| Compound | Symmetry | Case | Method | Remark | Log10 of the solubility in P atoms per host atom (100 °C) | Log10 of the solubility in P atoms per host atom (400 °C) | Log10 of the solubility in P atoms per host atom (800 °C) |
|---|---|---|---|---|---|---|---|
| niobium disilicide (NbSi2) | P6_222 | P at an interstitial site, 1 bar P2 atmosphere, in the absence of compound formation | PBEsol on rescaled r2SCAN geometries | not checked against measurements | -30.3 | -19.2 | -13.9 |